a mean-field microkinetic model on RPBE//rev-vdW-DF2 (worse than guessing on published processes) run on thermal ALD of Mo on Mo(321) from MoCl5, then SiH4, doses: 10 Pa for 2 s then 100 Pa for 10 s, with 5 s purges (remark: this model missed its lab check; every site acts as a step edge in the model; some by-products' volatility is assumed; no growth of Mo; that may be false, as this functional puts deposition too far uphill) finished: net Mo GPC at 100 °C = 0.10 atoms/nm²